Calculated properties

When the (110) surface of Fr2TlRhF6 in Fm-3m (6.5 Å film) is calculated with hybrid DFT (HSE06), the mean distance to the nearest neighbour is 2.230 Å, the distance between the film's outermost nuclei is 5.108 Å and the shortest distance between two atoms is 1.945 Å.